{"formula": "As4Hf3", "sg": "No. 12", "xc": "BLYP", "near-Fermi-level density of states (DOS, window half-width ≈ 0.2 eV) [states/eV per atom]": 0.203}
{"formula": "HfZrC2", "sg": "P-3m1", "xc": "WC", "near-Fermi-level density of states (DOS, window half-width ≈ 0.4 eV) [states/eV per atom]": 0.180}
{"formula": "FeZn6", "sg": "No. 225", "case": "ISPIN = 1", "xc": "MS2", "volume per atom [Å³/atom]": 13.9}
{"formula": "Sc2O3", "sg": "C2/m", "case": "+3.6% shear strain between [001] and [010]", "xc": "HSE06+BSE", "binding energy E_b of the lowest-energy direct exciton [eV]": 0.578, "lowest bright exciton energy [eV]": 5.126, "index of refraction n at a wavelength of 589 nm accounting for electron-hole attraction": 2.136, "measured": "unstrained Sc2O3 (Ia-3): refractive index 1.91"}
{"formula": "FeSe6Zr3", "sg": "No. 148", "xc": "N12", "remark": "doubtful", "formation enthalpy [eV per atom]": -1.10}
{"formula": "Al4Ir3Pt", "sg": "No. 10", "xc": "DFT-HSE06", "remark": "doubtful: it includes the strain energy of another functional's geometry", "formation enthalpy [eV per atom]": -1.02}
{"formula": "AlGaSb2", "sg": "No. 8", "xc": "DFT-PBEsol", "volume per atom [Å³/atom]": 29.0}
{"formula": "verbeekite (PdSe2)", "xc": "rVV10", "near-Fermi-level density of states (DOS, window half-width ≈ 0.2 eV) [states/eV per atom]": 0.213, "modulus of rigidity (Hill average) [GPa]": 26.42, "Young's modulus (Voigt–Reuss–Hill average) [GPa]": 68.13, "relative energy (octahedral 1T polymorph taken as zero) [meV per atom]": -0.44, "Poisson's ratio (Hill)": 0.289, "polycrystalline longitudinal elastic wave velocity v_l [km/s]": 3.623}
{"formula": "Ge4Lu3Sc", "sg": "No. 8", "case": "-2% (010) biaxial strain", "xc": "DFT-r2SCAN", "longest Ge–neighbour distance in the first coordination sphere [Å]": 3.089, "lattice strain perpendicular to the (010) planes [%]": 1.249}
{"formula": "Co7Ti", "sg": "No. 225", "xc": "DFT-PBEsol", "volume per atom [Å³/atom]": 10.8}
{"formula": "Ga2Ir3Ti5", "sg": "No. 156", "xc": "DFT (LDA)", "remark": "doubtful: it includes the strain energy of another functional's geometry", "formation enthalpy [eV per atom]": -0.36}
{"formula": "H6MoNi", "sg": "No. 166", "xc": "DFT-HSE06", "volume per atom [Å³/atom]": 5.6}
{"formula": "InYZn", "sg": "No. 12", "xc": "vdW-DF3-opt1", "calculated band gap E_g [eV]": 0.00}
{"formula": "AlIn2Sb3", "sg": "No. 12", "xc": "DFT-PBEsol", "near-Fermi-level density of states (DOS, window half-width ≈ 0.2 eV) [states/eV per atom]": 0.393}
{"formula": "MoSi3V4", "sg": "No. 65", "case": "P = 2 GPa", "xc": "DFT-PBEsol", "near-Fermi-level density of states (DOS, window half-width ≈ 0.2 eV) [states/eV per atom]": 0.830}
{"formula": "C6H14F2N2O10Sn2", "sg": "P-1", "case": "at 2 GPa", "xc": "GLLB-SC", "calculated band gap E_g [eV]": 3.88}
{"formula": "Ba2IrNiO6", "sg": "No. 225", "xc": "DFT-HSE06", "largest local spin magnetic moment μ_spin [μ_B]": 1.750}
{"formula": "F8InNa5", "sg": "No. 166", "case": "initial structure: R-3m", "xc": "HSE06+BSE", "binding energy E_b of the lowest-energy direct exciton [eV]": 1.811, "lowest bright exciton energy [eV]": 5.030, "strong-absorption onset (α = 10 μm⁻¹) [eV]": 4.879, "power reflection coefficient at 589 nm [%]": 3.018, "589 nm refractive index": 1.421}
{"formula": "Al3Ga2InP6", "sg": "No. 146", "case": "in the InGa2Al3As6 lattice", "xc": "DFT-r2SCAN", "bulk modulus [GPa]": 51}
{"formula": "IKNiO6", "sg": "No. 149", "xc": "DFT-HSE06", "strong-absorption onset (α = 10 μm⁻¹) [eV]": 3.295, "589 nm refractive index": 2.134, "extinction coefficient k at 193 nm": 1.113}
{"formula": "AgGaS3Zn", "sg": "No. 8", "xc": "DFT-HSE06", "calculated minimum direct band gap [eV]": 1.973}
{"formula": "MnPt6Rh2", "sg": "No. 12", "xc": "BLYP", "remark": "not the ground state", "calculated band gap E_g [eV]": 0.00}
{"formula": "WPt2Al4", "sg": "R-3m", "xc": "DFT-HSE06", "near-Fermi-level density of states (DOS, window half-width ≈ 0.4 eV) [states/eV per atom]": 0.480}
{"formula": "Hg2PbS2Se", "sg": "No. 36", "xc": "DFT-HSE06", "formation enthalpy [eV per atom]": -0.28}
{"formula": "IrTa2", "sg": "No. 139", "xc": "DFT-r2SCAN", "near-Fermi-level density of states (DOS, window half-width ≈ 0.2 eV) [states/eV per atom]": 0.936, "mean carrier speed at the Fermi energy [10⁵ m/s]": 3.726}
{"formula": "ZrSnTe4", "sg": "Cmc21", "case": "+1.5% uniaxial strain along [010]", "xc": "r2SCAN+D3(BJ)", "volume per atom [Å³/atom]": 32.2}
{"formula": "Fe3Ni", "sg": "Immm", "xc": "DFT-PBEsol", "orbital contribution to the magnetic moment of the most magnetic element [μ_B]": 0.047}
{"formula": "AuCd2Co2RhTa2", "sg": "No. 115", "case": "+3% (110) biaxial strain", "xc": "DFT-r2SCAN", "net magnetic moment μ [μB/atom]": 0.25}
{"formula": "Cr2Ir", "sg": "No. 63", "case": "-3% (001) biaxial strain", "xc": "DFT-r2SCAN", "remark": "doubtful: the average over energy may be far from the value at the Fermi level itself, and can even change the other way", "near-Fermi-level density of states (DOS, window half-width ≈ 0.2 eV) [states/eV per atom]": 1.127}
{"formula": "Rb2S4SeTe", "sg": "No. 1", "xc": "DFT-HSE06", "calculated band gap E_g [eV]": 2.07}
{"formula": "L10 HgPd", "case": "+1.5% shear deformation between [100] and [001]", "xc": "MACE-MPA-0 (machine-learned potential)", "wavenumber of the lowest-lying optical phonon at the Brillouin zone centre (negative if imaginary) [cm^-1]": 109.6}
{"formula": "Cd3Hg2S8Zn3", "sg": "No. 156", "case": "-1.5% uniaxial deformation along [0001], cell otherwise fixed", "xc": "DFT-PBEsol", "calculated band gap E_g [eV]": 0.61}